First-principles data

1. Si2N2O, recoiling O atom, sinoite structure, axes c < b < a, bonded to 2 Si, 200-atom cell at 0 K, kicked along [-0.39 1 -0.21], 48° from pointing at a bonded neighbour, on a line that passes 0.6 Å from the N atom 2.6 Å ahead, one trajectory after a recoil of 22.6 eV: r2SCAN molecular dynamics PKA displacement at t = 2.73 fs 0.44 angstrom, PKA displacement at t = 4.1 fs 0.65 angstrom, PKA displacement at t = 5.52 fs 0.85 angstrom, PKA displacement at t = 8.61 fs 1.25 angstrom, PKA displacement at t = 12.83 fs 1.73 angstrom, PKA displacement at t = 18.96 fs 2.30 angstrom
2. IGZO, O primary knock-on atom (PKA), layered, Ga/Zn-ordered structure, axes b < a < c, bonded to 3 In and 1 Zn, 182-atom cell at 0 K, kicked about 3° off [001], 60° from pointing at a bonded neighbour, on a line that passes 1.7 Å from the Zn atom 4.1 Å ahead, one trajectory after a recoil of 14.3 eV: r2SCAN molecular dynamics (remark: may be off, as a trajectory didn't conserve energy well) PKA displacement at t = 27.4 fs 2.52 angstrom, PKA displacement at t = 42.39 fs 3.07 angstrom, PKA displacement at t = 63.83 fs 3.23 angstrom, PKA displacement at t = 92.93 fs 3.42 angstrom, PKA displacement at t = 141.68 fs 3.28 angstrom, PKA displacement at t = 209.18 fs 3.91 angstrom
3. aluminum arsenide in F-43m, cubic, As primary knock-on atom (PKA), bonded to 4 Al, 144-atom cell at 0 K, kicked about 3° off [-1-1-1], 3° from pointing at a bonded neighbour, on a line that passes 0.1 Å from the Al atom 2.5 Å ahead, one trajectory after a recoil of 11.9 eV: r2SCAN molecular dynamics PKA displacement at t = 7.12 fs 0.39 angstrom, PKA displacement at t = 9.26 fs 0.50 angstrom, PKA displacement at t = 13.95 fs 0.71 angstrom, PKA displacement at t = 19.43 fs 0.91 angstrom, PKA displacement at t = 26.92 fs 1.07 angstrom, PKA displacement at t = 40.55 fs 1.23 angstrom
4. gallium nitride in P6₃mc, hexagonal, N primary knock-on atom (PKA), wurtzite structure, bonded to 4 Ga, 192-atom cell at 0 K, kicked about 3° off the line of one of its bonds, away from that neighbour, 68° from pointing at a bonded neighbour, 107° from the c axis, on a line that passes 1.4 Å from the N atom 4.3 Å ahead, one trajectory after a recoil of 17.2 eV: r2SCAN molecular dynamics PKA displacement at t = 26.07 fs 2.88 angstrom, PKA displacement at t = 39.26 fs 3.62 angstrom, PKA displacement at t = 58.87 fs 4.43 angstrom, PKA displacement at t = 86.38 fs 4.64 angstrom, PKA displacement at t = 132.28 fs 4.71 angstrom, PKA displacement at t = 196.45 fs 4.51 angstrom
5. indium phosphide in F-43m, cubic, In primary knock-on atom (PKA), bonded to 4 P, 144-atom cell at 0 K, kicked about 3° off [111], 3° from pointing at a bonded neighbour, on a line that passes 0.1 Å from the P atom 2.5 Å ahead, one trajectory after a recoil of 11.9 eV: r2SCAN molecular dynamics PKA displacement at t = 834.96 fs 4.21 angstrom
6. WSe2, recoiling W atom, 2H polytype, bonded to 6 Se, 150-atom cell at 0 K, at r2SCAN+rVV10's lattice, kicked along [0.69 0.31 -1 -0.51], 31° from pointing at a bonded neighbour, on a line that passes 1.3 Å from the Se atom 2.2 Å ahead, one trajectory after a recoil of 27.1 eV: r2SCAN molecular dynamics PKA displacement at t = 96.69 fs 2.91 angstrom, PKA displacement at t = 139.27 fs 3.64 angstrom, PKA displacement at t = 209.97 fs 4.18 angstrom, PKA displacement at t = 315.87 fs 3.80 angstrom, PKA displacement at t = 476.4 fs 2.97 angstrom, PKA displacement at t = 707.81 fs 2.81 angstrom
7. molybdenum disulphide, S primary knock-on atom (PKA), 2H polytype, bonded to 3 Mo, 150-atom cell at 0 K, at r2SCAN+rVV10's lattice, kicked along [-0.18 -0.82 1 0.12], 50° from pointing at a bonded neighbour, on a line that passes 0.8 Å from the Mo atom 3.9 Å ahead, one trajectory after a recoil of 24.8 eV: r2SCAN molecular dynamics PKA displacement at t = 3.7 fs 0.45 angstrom, PKA displacement at t = 5.61 fs 0.67 angstrom, PKA displacement at t = 8.62 fs 1.01 angstrom, PKA displacement at t = 11.87 fs 1.34 angstrom, PKA displacement at t = 17.8 fs 1.88 angstrom, PKA displacement at t = 26.74 fs 2.49 angstrom